formula	symmetry	theory	result
Mg1 Pd5	C2/m	r2SCAN	ε$_{2}$ at 0.5 eV excluding the intraband (Drude) term 83; ε$_{2}$ at 0.75 eV excluding the intraband (Drude) term 51; ε$_{2}$ at 1 eV excluding the intraband (Drude) term 38; ε$_{2}$ at 1.25 eV excluding the intraband (Drude) term 29; ε$_{2}$ at 1.5 eV excluding the intraband (Drude) term 24; ε$_{2}$ at 2 eV excluding the intraband (Drude) term 17
Li1 O2 Ru1	Pnnm	r2SCAN	ε$_{2}$ at 3 eV excluding the intraband (Drude) term 5.2; ε$_{2}$ at 5 eV excluding the intraband (Drude) term 2.9
Ga1 In1 Mg4	C2/m	r2SCAN	ε$_{2}$ at 3 eV excluding the intraband (Drude) term 5.9; ε$_{2}$ at 5 eV excluding the intraband (Drude) term 1.0
CaNiPdSi2	I-4m2	r2SCAN	ε$_{2}$ at 0.5 eV excluding the intraband (Drude) term 59; ε$_{2}$ at 0.75 eV excluding the intraband (Drude) term 46; ε$_{2}$ at 1 eV excluding the intraband (Drude) term 27; ε$_{2}$ at 1.25 eV excluding the intraband (Drude) term 19; ε$_{2}$ at 1.5 eV excluding the intraband (Drude) term 13; ε$_{2}$ at 2 eV excluding the intraband (Drude) term 8.5
Al2 C1 Rh1 Ta3	Fd-3m	r2SCAN	ε$_{2}$ at 0.5 eV excluding the intraband (Drude) term 89; ε$_{2}$ at 0.75 eV excluding the intraband (Drude) term 51; ε$_{2}$ at 1 eV excluding the intraband (Drude) term 31; ε$_{2}$ at 1.25 eV excluding the intraband (Drude) term 27; ε$_{2}$ at 1.5 eV excluding the intraband (Drude) term 29; ε$_{2}$ at 2 eV excluding the intraband (Drude) term 23
Al8 Cu4 Pr1	I4/mmm	r2SCAN	ε$_{2}$ at 3 eV excluding the intraband (Drude) term 21; ε$_{2}$ at 5 eV excluding the intraband (Drude) term 6.9
Au1 Ca1	Cmcm	r2SCAN	ε$_{2}$ at 0.5 eV excluding the intraband (Drude) term 27; ε$_{2}$ at 0.75 eV excluding the intraband (Drude) term 36; ε$_{2}$ at 1 eV excluding the intraband (Drude) term 28; ε$_{2}$ at 1.25 eV excluding the intraband (Drude) term 18; ε$_{2}$ at 1.5 eV excluding the intraband (Drude) term 12; ε$_{2}$ at 2 eV excluding the intraband (Drude) term 6.0
Ga1 Pd2 Sc1	P6$_{3}$/mmc	r2SCAN	ε$_{2}$ at 0.5 eV excluding the intraband (Drude) term 82; ε$_{2}$ at 0.75 eV excluding the intraband (Drude) term 32; ε$_{2}$ at 1 eV excluding the intraband (Drude) term 20; ε$_{2}$ at 1.25 eV excluding the intraband (Drude) term 17; ε$_{2}$ at 1.5 eV excluding the intraband (Drude) term 11; ε$_{2}$ at 2 eV excluding the intraband (Drude) term 7.3